r2SCAN gives polar orthorhombic (Pca21) Hf0.5Zr0.5O2 with La on 6.25% of the cation sites and compensating vacancies on 1.56% of the O sites (clamped to the polar phase's (111) plane at -2% biaxial strain, in its own lowest orientation, one quasi-random Hf15Zr15La2O63 cell) (remark: not checked against measurements) a calculated energy band gap (counting any defect levels) of 4.18 eV.
rev-vdW-DF2 predicts that a 5-layer stack of BN in Ab Ca Ac Cb Bc stacking (sites lettered from the bottom, anions in capitals) (remark: not checked against measurements) has a calculated energy band gap of 4.18 eV.
HSE06 on r2SCAN+rVV10 geometries gives (Be, Sb) co-doped rutile TiO2 with 1 Be and 2 Sb on Ti sites in 8 formula units (lowest arrangement found, stress-free, space group P1) (remark: not checked against measurements; the rutile cell is partly reconstructed) a calculated energy band gap of 3.54 eV.
HSE06 on r2SCAN+rVV10 geometries gives wurtzite AlN with 8.33% B on the cation sublattice ((0001) film at 0% biaxial strain, one quasi-random Al44B4N48 cell) (remark: this method missed its lab check) a calculated energy band gap (counting any defect levels) of 5.69 eV.
LDA gives polar orthorhombic (Pca21) Hf0.5Zr0.5O2 with Sr on 3.12% of the cation sites and compensating vacancies on 1.56% of the O sites ((111) film at +3% biaxial strain, one quasi-random Zr16Hf15SrO63 cell) (remark: not checked against measurements) a calculated energy band gap (counting any defect levels) of 3.61 eV.
HSE06 on r2SCAN+rVV10 geometries predicts that polar orthorhombic (Pca21) Hf0.5Zr0.5O2 with Te on 6.25% of the cation sites (stress-free, one quasi-random Hf15Zr15Te2O64 cell, uniform polarization reversal with oxygen crossing the cation planes, through Pbcm) has a calculated energy band gap (at the transition state) of 4.59 eV.
r2SCAN gives layered hexagonal Al0.75Sc0.25N alloyed with Ga (8.33% of the cation sublattice), flat layers imposed (clamped to the wurtzite phase's (0001) plane at -3% biaxial strain, one quasi-random Al32Sc12Ga4N48 cell) (remark: the same calculation in HSE06 missed its lab check) a calculated energy band gap (counting any defect levels) of 2.56 eV.
HSE06 on r2SCAN+rVV10 geometries gives tetragonal (P42/nmc) ZrO2 with Ca on 3.12% of the cation sites and Ta on 6.25% of the cation sites (stress-free, one quasi-random Zr29Ta2CaO64 cell) (remark: not checked against measurements) a calculated energy band gap (counting any defect levels) of 5.54 eV.
HSE06 gives Pca2_1 HfO2:W with 12.5% W and 6.25% charge-compensating vacancies, both on the cation sublattice (stress-free, one quasi-random Hf26W4O64 cell) (remark: not checked against measurements) a calculated energy band gap (counting any defect levels) of 4.42 eV.
HSE06 on r2SCAN+rVV10 geometries gives a bilayer of WSSe (S-W-Se from the bottom) on MoSSe (S-Mo-Se from the bottom) in AbA BaB stacking (sites lettered from the bottom, anions in capitals, strained to a common lattice) (remark: not checked against measurements) a calculated energy band gap of 1.58 eV.
DD-PBE0 on r2SCAN+rVV10 geometries gives (Ga, V) co-doped rutile TiO2 with 1 Ga and 1 V on Ti sites in 8 formula units (lowest arrangement found, stress-free, space group P1) (remark: not checked against measurements) a calculated energy band gap of 2.93 eV.
HSE06 predicts that wurtzite-type AlN with calcium substituted on 16.7% and tin on 16.7% of the cation sites (stress-free, one quasi-random Al32Ca8Sn8N48 cell) (remark: this method missed its lab check) has a calculated energy band gap (counting any defect levels) of 2.22 eV.
DD-PBE0 on r2SCAN+rVV10 geometries predicts that perovskite CaTiO3 with 1 Mg for Ca in 8 formula units (stress-free, space group Pm) (remark: not checked against measurements) has a calculated energy band gap of 3.90 eV.
LDA gives charge-compensated Al/Sc co-doped polar orthorhombic HfO2 (Pca2_1) with Al on 6.25% and Sc on 6.25% of cation sites and vacancies on 3.12% of O sites (stress-free, one quasi-random Hf28Al2Sc2O62 cell) (remark: not checked against measurements) a calculated energy band gap (counting any defect levels) of 4.05 eV.
r2SCAN+rVV10 gives polar orthorhombic (Pca21) Hf0.5Zr0.5O2 with Ga on 6.25% of the cation sites and compensating vacancies on 1.56% of the O sites ((001) film at +1% biaxial strain, one quasi-random Hf15Zr15Ga2O63 cell) (remark: not checked against measurements) a calculated energy band gap (counting any defect levels) of 3.95 eV.
HSE06 on r2SCAN+rVV10 geometries predicts that layered hexagonal GaN alloyed with La (8.33% of the cation sublattice), flat layers imposed (clamped to the wurtzite phase's (0001) plane at -3% biaxial strain, one quasi-random Ga44La4N48 cell) (remark: this method missed its lab check) has a calculated energy band gap (counting any defect levels) of 2.17 eV.
DD-PBE0 on r2SCAN+rVV10 geometries gives perovskite SrTiO3 with 1 Ti for Sr and 1 Sr vacancy in 8 formula units (lowest arrangement found, stress-free, space group P1) (remark: not checked against measurements; functionals give different space groups) a calculated energy band gap of 3.58 eV.
r2SCAN+rVV10 gives wurtzite Al0.67Sc0.33N with 33.3% Ga on the cation sublattice (stress-free, one quasi-random Sc16Al16Ga16N48 cell) (remark: the same calculation in HSE06 missed its lab check) a calculated energy band gap (counting any defect levels) of 3.54 eV.
DD-PBE0 on r2SCAN+rVV10 geometries gives Sn3Ca4O10 in P21/c (remark: the Ruddlesden-Popper cell can't hold tilts that may lower it) a calculated energy band gap of 5.05 eV.
HSE06 on r2SCAN+rVV10 geometries gives Er-doped rutile TiO2 with 2 Er replacing Ti and 1 O vacancy per 16 formula units (lowest arrangement found, stress-free, space group P1) (remark: not checked against measurements; the rutile cell can't hold a distortion that may lower it; 4f levels left out) a calculated energy band gap of 3.71 eV.
DD-PBE0 on r2SCAN+rVV10 geometries gives Ruddlesden-Popper Sr2TiO4 with 1 La for Sr and 1 Sc for Ti in 4 formula units (lowest arrangement found, stress-free, space group P1) (remark: not checked against measurements) a calculated energy band gap of 3.75 eV.
HSE06 on r2SCAN+rVV10 geometries gives wurtzite GaN with 16.7% Sc on the cation sublattice ((0001) film at 0% biaxial strain, one quasi-random Ga40Sc8N48 cell, uniform polarization reversal through the layered hexagonal structure) a calculated energy band gap (at the transition state) of 3.23 eV.
HSE06 on r2SCAN+rVV10 geometries gives wurtzite-type AlN with magnesium substituted on 25% and tantalum on 12.5% of the cation sites ((0001) film at -2% biaxial strain, one quasi-random Al30Mg12Ta6N48 cell) (remark: this method missed its lab check) a calculated energy band gap (counting any defect levels) of 2.65 eV.
HSE06 on r2SCAN+rVV10 geometries gives wurtzite ZnO with 8.33% Ca on the cation sublattice ((0001) film at -1% biaxial strain, one quasi-random Zn44Ca4O48 cell) (remark: this method missed its lab check) a calculated energy band gap (counting any defect levels) of 2.77 eV.